Simulation summary

## Sc3Se2S2 [C2/m]
PBEsol with the coupling to phonons results
Sommerfeld coefficient: 6.92 mJ/(mol K²)

## As3Se2 [R-3m]
PBEsol with the coupling to phonons results
Sommerfeld coefficient: 8.45 mJ/(mol K²)

## YZr4N4 [C2/m]
PBEsol with the coupling to phonons results
Sommerfeld coefficient: 14.25 mJ/(mol K²)

## Zr2Nb2C3 [C2/m]
PBEsol with the coupling to phonons results
Sommerfeld coefficient: 6.42 mJ/(mol K²)

## Sc8C2N3 [C2/m]
PBEsol with the coupling to phonons results
Sommerfeld coefficient: 47.13 mJ/(mol K²)

## TiSn2 [Fddd]
PBEsol with the coupling to phonons results
Sommerfeld coefficient: 9.29 mJ/(mol K²)

## TiVPbC [P-3m1]
PBEsol with the coupling to phonons results
Sommerfeld coefficient: 7.08 mJ/(mol K²)

## PtGe2 [Pnnm]
PBEsol with the coupling to phonons results
Sommerfeld coefficient: 3.32 mJ/(mol K²)

## Zr2TiN3 [Immm]
PBEsol with the coupling to phonons results
Sommerfeld coefficient: 9.73 mJ/(mol K²)

## MoCoB2 [Pnma]
PBEsol with the coupling to phonons results
Sommerfeld coefficient: 9.71 mJ/(mol K²)

## Na3BaGe3 [P63/m]
PBEsol with the coupling to phonons results
Sommerfeld coefficient: 7.24 mJ/(mol K²)

## Ni3In2S2 [R-3m]
PBEsol with the coupling to phonons results
Sommerfeld coefficient: 10.54 mJ/(mol K²)